Calculated properties

We ran PBEsol on HfTiRuN3 (P3m1) (remark: doubtful: it includes the strain energy of another functional's geometry) and found that its ΔH_f is -1.35 eV per atom. When In2AlAs2Sb (P3m1) is calculated with PBE, the ΔH_f is -0.21 eV per atom.